Simulation summary

At the r²SCAN+D3(BJ) level, monoclinic C6H18Cl4P2Si (P2_1/c) (remark: doubtful) shows a mean electron mass of 2.44 electron masses.

At the TASK level, a sheet of WMoO6 shows a mean electron mass of 0.58 electron masses.

According to r2SCAN meta-GGA, Na2BaSrB2O6 (Cm) (+2% biaxial strain in the (100) plane, other dimensions held) has a mean electron mass of 0.52 electron masses.

According to DFT-LDA, orthorhombic ZrS3 (zirconium trisulfide) (Cmcm) (+0.5% strain applied along the [001] axis) has a mean electron mass of 0.70 electron masses.